Simulation summary

## Pt1 S4 Sn1 (P2/c)
PBE0 results
remark: doubtful: it includes the strain energy of another functional's geometry
total-energy difference E − E(ordered Imma): -18.59 meV per atom

## ordered CsRbTe0.5Se0.5 (C2/c), Imm2 site ordering
DFT (r2SCAN) results
total-energy difference E − E(ordered Imma): 0.000 meV per atom